WMoS$_{2}$Se$_{2}$ [Cm], nanosheet, 1L by DFT-LDA => CBM depth below vacuum 4.16 eV
InGaAlP$_{3}$ [Cm], (010) surface plane, 8.0 Å thick layer by revPBE+D3(BJ) => CBM depth below vacuum 3.99 eV
GeBi$_{2}$Te$_{4}$, nanosheet by r2SCAN meta-GGA (remark: doubtful) => CBM depth below vacuum 4.02 eV
LiCuO2 [C2/m], (100) surface, 7.5 Å film by DFT (PBEsol) => CBM depth below vacuum 5.75 eV